## Co10Ge3O16 in R-3m, (10-11) surface
r²SCAN+U results
remark: with the H2O split
Ead of H2O on a metal(loid) cation: -2.06 eV
adsorption energy difference (H2O minus NH3) at a metal or metalloid cation site: -0.14 eV

## AlNbO4 in Pm, #6
hybrid DFT (HSE06) results
theoretical Eg: 3.10 eV

## LiGa3As2Te2 in P-4m2
r²SCAN+rVV10 results
average volume per atom: 25.6 Å³/atom

## CuGaTeS(110) surface in I212121, #24
r²SCAN+rVV10 results
depth of the valence band maximum below the vacuum level in semilocal DFT: 5.03 eV
semilocal EA: 4.34 eV

## BaMg2P2 in P-3m1, #164, atoms: as cut
G0W0@r²SCAN results
theoretical Eg^G₀W₀: 2.15 eV

## TlPb2TaO6 in C2/m, #12
hybrid DFT (HSE06) results
theoretical Eg: 2.62 eV

## ilmenite-type CuVO3 in R-3, #148
DFT (r2SCAN) results
rigidity modulus: 38 GPa
modulus of elasticity in tension: 106 GPa

## cubic perovskite BaSiO3 in Pm-3m
hybrid DFT (HSE06) results
theoretical minimum direct band gap: 3.33 eV
theoretical Eg (with SOC): 3.21 eV
ρ_calc: 6.59 g/cc
E_hull (compound itself excluded from the hull): 554 meV atom⁻¹
experimental value: BaSiO3 (orthorhombic, P212121): density 4.399 g/cm³ (298 K)